Calculated properties

- tetragonal ScMgHfFe (space group P4mm): r²SCAN quadrupole coupling size (Mg) 1.55 MHz, highest NQR line (Mg) 0.464 MHz, field gradient Vzz (Hf) 15.5 ×10²¹ V/m², field gradient's asymmetry (Hf) 0.00, quadrupole coupling size (Hf) 1260 MHz, highest NQR line (Hf) 270 MHz